Formula  Space group  Theory  Volume [Å³/atom]
orthorhombic CuSi3  Cmmm, #65  r2SCAN meta-GGA  17.6
hexagonal Ti3V2MoB12  P6/mmm, #191  r2SCAN meta-GGA  8.3
tetragonal Fe2AlSn  P4/nmm, #129  r2SCAN meta-GGA  16.2
orthorhombic TiP3N6  P2_12_12, #18  r²SCAN+rVV10  10.9